Computed values

FeCoNi4 [P21/m, no. 11] by r2SCAN + SOC => magneto-crystalline anisotropy energy density K_MCA 0.19 MJ/m³, magnetocrystalline energy 0.012 meV per magnetic atom, μ₀H_a 0.34 T, magnetic hardness parameter κ 0.35, theoretical maximum energy product 279 kJ/m³